First-principles data

Formula  Symmetry  Theory  Remark  Formation energy [eV per atom]
Hf3N2  R-3c, rhombohedral  r2SCAN  doubtful  -1.64
Lu4PdPtN4  Cmmm  HSE06  doubtful: it includes the strain energy of another functional's geometry  -1.57
SnGe4Se3Te2  I4mm, tetragonal  LAK  doubtful: it includes the strain energy of another functional's geometry  -0.02
Na2ScSbTe4  P2/m, monoclinic  PBEsol  -  -0.81
ordered Cs0.5Li1.5S  P-4m2, tetragonal  SevenNet-0 (machine-learned potential)  -  -0.89
Cd3Zn4Te7  Cm, monoclinic  BEEF-vdW  doubtful: it includes the strain energy of another functional's geometry  -0.45
Ruddlesden-Popper Ba2ZrO4  -  LAK  -  -3.44
Zn2Pb2SSe2Te  Amm2, orthorhombic  MS2  doubtful: it includes the strain energy of another functional's geometry  -0.34
Li2AgAsSeS3  Cm  r2SCAN  -  -0.67
LaPdIn4Ga2  P4/mmm, tetragonal  PBEsol  -  -0.47
C18H14N2O2Te2  P21/c  optB88-vdW  doubtful: it includes the strain energy of another functional's geometry  -0.04
InGaAs2  Imma  PET-OMat-S (machine-learned potential)  -  0.00